Simulation summary

1. film of CsAgO(100) (I4/m) on LaYO3(110) (Pnma): r2SCAN+rVV10 with HSE06 band edges valence band lineup (CsAgO measured from LaYO3) 0.794 eV, conduction band lineup (CsAgO measured from LaYO3) -2.83 eV
2. Ag on InAs(110): r2SCAN specific interfacial energy 0.704 J m-2